Crystal & Space group & Functional & Theoretical direct gap Eg^dir [eV] & Theoretical Eg^SOC [eV] & Theoretical min. direct gap (incl. SOC) [eV] \\
\hline
trigonal Y2Cs2SeS3 & #156 & HSE06 hybrid DFT & 3.51 & 2.62 & 3.46 \\